DFT results

a Ga dangling bond back-bonded to three N atoms near the HfO2/GaN(0001) interface (0.7 Å into the GaN from interface 1, the Ga face, (0001), of GaN against HfO2, total charge 0, reaction: Ga• + HF → Ga-F + H) was studied in DFT-HSE06 (remark: one path at one site in one model; not checked against measurements), where its energy of the separated products relative to the separated reactants equals 0.18 eV.

An ordered monolayer of the amine C10H6F17N (R-NH2 → RNH2*, R = 1H,1H,2H,2H-perfluorodecyl) on bare rutile GeO2(110) was studied in r²SCAN+rVV10 on rev-vdW-DF2 geometries (remark: not checked against measurements; sensitive to the slab's thickness; a small difference, which magnifies errors), where its grafting energy per additional molecule between grafting densities of 2.24 and 2.80 nm⁻² (negative = favourable) equals -2.6 eV and its grafting energy per additional molecule between grafting densities of 2.80 and 3.74 nm⁻² (negative = favourable) equals -1.6 eV.

Ag/hydroxylated α-Al2O3(0001) (single adatom, 15.3 bridging OH per nm²) was studied in transition-state theory on PBEsol with r²SCAN+rVV10's prefactor (remark: the same calculation in r2SCAN+rVV10 missed its lab check on barriers), where its jump rate per path along the easiest diffusion direction at 25 °C equals 2.5e+08 s⁻¹, its jump rate per path along the easiest diffusion direction at 100 °C equals 1.2e+09 s⁻¹, its jump rate per path along the easiest diffusion direction at 250 °C equals 7.6e+09 s⁻¹ and its jump rate per path along the easiest diffusion direction at 400 °C equals 2.1e+10 s⁻¹.

Within r²SCAN on HSE06 geometries, Mg on Si's site next to Mg on Si's site in 4H-SiC (P63mc) (4H polytype, charge +1, spin 5/2, on the hexagonal site of Si and the quasi-cubic site of Si, about Cs symmetry, nucleus: C with 3 Si at 1.86 Å and 1 Mg at 2.13 Å, 3.48 Å from the atom with the most spin, mean of 2 alike) is found to have a net spin within the atom's Voronoi cell of 0.464 electrons.

Within DFT-HSE06, Sc incorporated on the Hf sublattice (Sc_Hf) in o-hafnium oxide (Pca2_1, No. 29) (charge 0, spin 1/2, about C1 symmetry, nucleus: O with 2 Hf at 2.02 to 2.11 Å and 1 Sc at 2.16 Å, 2.68 Å from the atom with the most spin) (remark: a lower, rearranged state exists; the electron may be partly the host's own; the sign means little, as η is near 1) is found to have an electric quadrupole interaction constant eQV_zz/h of O-17 of -0.97 MHz and a quadrupole asymmetry parameter of 0.95.

Within HSE06 on r²SCAN geometries, an In atom (with a share of the trapped electrons; neighbours O at 2.13, 2.19 and 2.25 Å; nearest metal In at 2.90 Å; 4.35 Å from the defect) at interstitial H (charge -1; as a hydroxyl; nearest metals In at 2.6 Å, Zn at 2.6 Å, In at 2.7 Å, Ga at 2.8 Å and Ga at 3.0 Å) in amorphous indium gallium zinc oxide with an atomic ratio of In:Ga:Zn = 3:2:1 (remark: such values missed their lab check, which had only other elements; a learned potential made the glass; it may ionize in a larger cell; metals trap two of the electrons, and in HSE06 such forms are almost never as stable as charge +1) is found to have a ¹¹⁵In NQCC (C_Q) of -335 MHz and a η (EFG) of 0.69.

Within DFT-r2SCAN, an O atom (bonded to 3 Ga; 3.50 Å from the defect) at an O vacancy (charge 0; the missing O was bonded to 2 Ga and 1 Zn; nearest metals Ga at 1.4 Å, Ga at 1.6 Å, Zn at 2.4 Å, Ga at 3.1 Å and Ga at 3.3 Å) in amorphous Ga-Zn oxide (Ga:Zn = 2:1) (remark: not checked against measurements; a learned potential made the glass; with the core hole its sign may differ) is found to have an O 1s binding energy shift in the initial-state approximation, relative to the O mean in the pristine film of 0.82 eV and an initial-state chemical shift of the O 1s XPS binding energy from the same atom's defect-free value of -0.09 eV.

an α-In2Se3-type monolayer of AlInS2Se (S-Al-Se-In-S from the bottom) (relaxed from a polar start, fourfold metal below and sixfold above) was studied in r²SCAN+rVV10 (remark: not checked against measurements; another form is lower than the polar one), where its thickness measured from the bottom atomic plane to the top atomic plane equals 6.23 angstrom, its height of the middle anion above the metals' mean equals 0.249 angstrom, its 2D polarization Pz (+z upward, normal to the layers) equals -16.72 pC/m and its voltage of the top-side vacuum with respect to the bottom-side vacuum equals -1.889 V.

Within LAK on r²SCAN geometries, an In atom (neighbours O at 2.13, 2.15, 2.21, 2.22 and 2.28 Å; H at 1.93 Å; nearest metal Zn at 3.13 Å; 1.92 Å from the defect) at an O vacancy holding one H (charge +1; as H on metal; the missing O was bonded to 3 In; nearest metals In at 1.9 Å, In at 2.3 Å, In at 2.6 Å, Zn at 3.3 Å and Zn at 3.3 Å) in a-In-Zn-O (cation ratio In:Zn = 1:1) (remark: such values missed their lab check, which had only other elements; a learned potential made the glass; includes a lasting rearrangement of the glass) is found to have a ¹¹⁵In NQCC (C_Q) of 146 MHz and a η (EFG) of 0.41.

Within B3LYP-D4/C-PCM, the intermediate in the aqueous oxidation of the Si-H bond of SiH(SiH3)F-H (a cluster model of silicon) by peracetic acid (3 further explicit waters, etchant at 1 mol/L, multistep oxidation; at this point: adduct) is found to have a Si–H distance to the leaving group of 1.485 angstrom, a Si–O bond distance (new bond) of 1.960 angstrom and an entering group–reaction centre–leaving group bond angle of 87 °.

antipolar orthorhombic (Pbca) ZrO2 with La on 6.25% of the cation sites and F on 3.12% of the anion sites (stress-free, one quasi-random Zr30La2O62F2 cell) was studied in DFT (LDA) (remark: not checked against measurements), where its min(apc, bpc, cpc) equals 5.035 angstrom, its intermediate pseudocubic lattice parameter equals 5.081 angstrom and its longest pseudocubic lattice constant equals 5.231 angstrom.

Within DD-r²SCAN, Ti on Ga's site next to a vacancy of O in beta-Ga2O3 (C2/m) (on the Ga site with 6 O neighbours at a mean 2.00 Å and the O site with 4 Ga neighbours at a mean 2.01 Å, net spin 0 μB at charge +3 and 1 μB at charge +2) (remark: one charge is never the lowest (negative U); the pair isn't bound at some charges; the host also self-traps holes; such values missed their lab check) is found to have a 0 K emission peak width (FWHM) for capture of a VBM hole by the +2 charge state of 0.59 eV.

An N atom (in C6H18N3Sn; bonded to 2 C and Sn, and to Si of the surface; N-C 1.48 to 1.49 Å, N-Sn 2.39 Å, N-surface Si 1.86 Å) of reacted Sn(NMe2)4 (split into C6H18N3Sn (on Ni and Si) and C2H6N (on Si)) on clean NiSi(010) slab (Miller indices referred to the Pnma cell with b shortest) (coverage = 0.44/nm2) was studied in PBEsol ΔSCF on r²SCAN+rVV10 geometries (remark: not checked against measurements; the thin slab distorts; the surface is metastable, as it has a lower form; other products may be lower), where its N 1s BE shift vs. N bonded to 2 C and Sn in Sn(NMe2)4(g) (WF of adsorbate-free surface added) equals 0.37 eV.

Within PBEsol on r²SCAN geometries, an Ge atom occupying an W site in amorphous WN (avg. over sites) (remark: not checked against measurements; a learned potential made the glass; some hops don't start from their lowest state; only 1 site gave a value; sites were chosen for an easy hop of the host's atom) is found to have a vacancy binding energy, Eb, with a neighbouring W vacancy (positive if attractive) of -0.39 eV.

Within DFT-PBEsol, Ir-site Ta at the [1-10] symmetric tilt Σ3 (111) grain boundary in CsCl-type IrAl (A = 0.62 nm² per solute) (remark: not checked against measurements; the fracture surfaces are metastable) is found to have a free-surface minus interface segregation energy per solute atom (Rice-Wang, negative = embrittling), with the most stable site on either fracture surface of -1.60 eV.

Within one-shot HSE06 on r²SCAN+rVV10 orbitals and geometries, a free-standing (111) slab of polar orthorhombic (Pca21) ZrO2 with 6 cation layers (polar c axis, 1 OH⁻ and 1 H⁺ on the positive and negative faces respectively, doping 1 Sr_Zr and 1 O vacancy per 46 Å², dopants at the negative-face surface cation layer) (remark: the same calculation in r2SCAN+rVV10 missed its lab check; includes a lasting rearrangement of the host; the doped film is only metastable with the dopants in the middle) is found to have an E_seg relative to the middle of the film (negative means favorable) of -2.270 eV per Sr.

t-ZrO2 (P42/nmc) co-doped on the anion sublattice with 1.56% N and 1.56% F (unstrained Zr32O62NF supercell) was studied in HSE06 on r²SCAN+rVV10 geometries (remark: not checked against measurements), where its calculated band gap (counting any defect levels) equals 5.16 eV.

Within rev-vdW-DF2, the band of the O-H stretch of OH bonded to Ta (one mode per cell) at the reacting site after the step Ta-O-H* + HfCl4 → Ta-O-HfCl3* + HCl (earlier: TaCl5 binds at O-H and loses Cl as HCl, then H2O replaces the grafted group's Cl with OH, releasing HCl (four times)) on α-cristobalite SiO2(101) with 4.9 single silanols per nm² (1.6 nm² cell) (remark: such values missed their lab check in r2SCAN+rVV10; the product may have lower forms) is found to have a ν̃_harm of 3711 cm-1.

adsorbed Ru(CO)4 on the aluminum-terminated (100) surface of RuAl already bearing 5.6 CH3 per square nanometer (lateral cell area: 1.07 nm²) was studied in optB88-vdW//rev-vdW-DF2 (remark: the same calculation in rev-vdW-DF2 missed its lab check on clean surfaces; the layer rearranges into a higher form than its reference, and a lower one may exist), where its adsorption energy, with more negative values meaning stronger binding equals -1.72 eV.

Within PBEsol ΔSCF on HSE06 geometries, a Si atom (bonded to 2 N at 1.73 to 1.75 Å and 2 Si at 2.34 to 2.36 Å; bonded to the added N; 1.2 Å into the Si from the interface) at a regular Si-Si bond with added NH (charge 0; 0.8 Å into the Si from the interface) in a stack of nitrided SiO2 on Si(001) (remark: atoms' shifts narrowly missed their lab check; one small model of the interface; the frozen core made Si's shifts 12% too large in test molecules) is found to have a Si 2p core-level shift relative to the same atom in the defect-free structure of 0.25 eV, a ΔEB^initial(Si 2p) vs. the same atom without the defect of -0.04 eV and a final-state relaxation contribution to the Si 2p BE shift vs. the same atom with no defect of 0.29 eV.

the second transition state in the aqueous cleavage of the Si-Si bond of Si(OH)3-SiH2BH3⁻ (a cluster model of boron-doped silicon) by OH⁻ (3 further explicit waters, etchant at 1 mol/L, associative path; at this point: Si-Si breaks and H transfer) was studied in ωB97M-V/SMD//B3LYP-D4 (remark: continuum solvation is poor at so high a charge), where its Wiberg bond order (WBO) of the silicon–silicon bond to the leaving group equals 0.34, its IAO charge on the central Si atom equals 1.79 e and its leaving-silicon IAO charge equals -0.24 e.

Within r²SCAN+rVV10//rev-vdW-DF2, the reaction Hf(MeCp)(CH3)* → Hf(MeCp)* + CH3* on Si-terminated HfSi(210) (axes b < c < a) (remark: the same calculation in rev-vdW-DF2 missed its lab check) is found to have an activation energy from the adsorbed reactant of 1.60 eV.

an O vacancy in the interfacial region between Al2O3 and the As-terminated GaAs(001) substrate (1.8 Å into the amorphous Al2O3 from interface 1, the upper As-terminated (001) face of GaAs against Al2O3, total charge 0, reaction: the O vacancy + H2 → 2 H on its cations) was studied in RPBE (remark: one path at one site in one model; not checked against measurements), where its energy of reaction (final minus initial state) equals -0.31 eV.

Within r²SCAN+rVV10, the reaction C(CH3)3* → H* + CH2C(CH3)2(g) (β-hydride elimination; the group's β H atom goes to a surface P atom that is bonded to its site) at two bonded surface atoms (In-C(CH3)3 and bare P) on otherwise clean InP(110) (1.47 nm² cell) is found to have a difference in zero-point energy between the separated products and the reactant state (products minus reactant) of -0.10 eV.

Within r²SCAN+rVV10, a C atom (in C2H5N; bonded to 2 H and N) of the adsorbed product of the step NMe2* → MeN=CH2* + H* (earlier: NMe2 is adsorbed alone) on bare Cu(111) (coverage 1.14 per nm²) (remark: the product may have lower forms) is found to have a carbon–hydrogen bond length of 1.09 angstrom, a carbon–nitrogen bond length of 1.27 angstrom and a height relative to the topmost heavy atom of the surface before adsorption of 2.9 angstrom.

Within DD-PBE0 on HSE06 geometries, the Be–vacancy complex (Be_Al–V_Al) in wurtzite aluminum nitride (spin-3/2 center with charge -1, near-Cs symmetry) (remark: a state with opposed spins is lower; the ground state is unsure) is found to have a total spin population on the Al atoms of 0.02 electrons, a total spin population on the Be atoms of -0.01 electrons and a total spin population on the N atoms of 2.99 electrons.

Within PBEsol on HSE06 geometries, B on Si's site next to a vacancy of O in HfSiO4 (I41/amd) (charge 0, spin 1/2, about Cs symmetry, nucleus: Hf with 8 O at 2.12 to 2.29 Å, 6.58 Å from the atom with the most spin) (remark: hardly checked against measurements for such a metal; the orbital term is left out, and may be large; the isotropic part lacks core polarization) is found to have a ¹⁷⁷Hf isotropic hyperfine parameter a_iso of 21.9 MHz and a ¹⁷⁷Hf anisotropic hyperfine parameter b (A∥ = a + 2b) of 0.70 MHz.

Within r²SCAN+rVV10, the reaction Sc(OiPr)* + F* + iPrOH(g) → Sc(OiPr)2* + HF(g) at a top Sc atom (originally bonded to 5 F) on ScF3(100) at its fivefold site (1.62 nm² cell) (remark: not checked against measurements; a state may be metastable; includes a rearrangement of the surface) is found to have a ΔE_uptake of the ligand of 0.44 eV.

Within TASK, O_i near the SiO2/4H-SiC(0001) and (000-1) interfaces (structure model 3) (2.8 Å from interface 1 on the amorphous SiO2 side, Si face (0001) of 4H-SiC, q = 0: 2 Si bonds, q = -2: 2 Si bonds) (remark: one site in one model; the same calculation in HSE06 missed its lab check) is found to have an Et − Ev (-1/-2), 4H-SiC of 1.83 eV.

Within PBEsol ΔSCF on r²SCAN+rVV10 geometries, a C atom (in CH3Al; bonded to 3 H and Al) of reacted AlMe3 (split into CH3Al (on Ga and N) and 2 × CH3 (on Ga)) on clean (10-10) surface of GaN (coverage = 1.01/nm2) (remark: its lab check passed, but had no case like this; other products may be lower) is found to have a C 1s binding energy (referenced to the vacuum level of the adsorbate-free surface, calibrated to one measured line) of 289.28 eV.

Within HSE06 on r²SCAN+rVV10 geometries, cubic rocksalt (B1) AlN with strontium and germanium substituting 8.33% and 8.33% of the cations, respectively (zero external stress, random alloy modelled by one Al40Sr4Ge4N48 SQS) (remark: not checked against measurements) is found to have a valence band offset relative to the wurtzite phase (anion-aligned) of 0.00 eV and a CBM relative to wurtzite CBM (aligned at the anions) of 0.37 eV.

Within ωB97M-V/SMD//B3LYP-D4 with no outer waters, the [Co(HSO4)(H2O)5]2+ cation in aqueous media (octahedral, singlet, ligand bound by 1 sulfuryl O, protonated at sulfuryl O; ligand, in any protonation state: sulfate) is found to have an IAO partial charge of Co of 1.52 e, an intrinsic atomic orbital charge on the hydrogen sulfate ligand of -0.67 e, a ⟨q_IAO⟩ of the H₂O ligands of 0.23 e and an IAO charge on the most positive H of 0.464 e.